Within diffusion Monte Carlo on cohesion (with LDA's fixed nodes, against r2SCAN+rVV10), rhombohedral B<sub>6</sub>P (R-3m, no. 166) is found to have a DMC correction to E<sub>coh</sub> of -0.27 eV atom⁻¹.
orthorhombic Cs<sub>2</sub>NiFeO<sub>4</sub> (Cmc2<sub>1</sub>, no. 36) was studied in r2SCAN+U (remark: the magnetic order is undecided), where its maximum magnetic moment on an individual atom equals 3.61 μ_B, its μ<sub>0M</sub> equals 0.15 T and its energy of the lowest non-ferromagnetic order relative to the ferromagnetic state equals -227 meV per magnetic atom.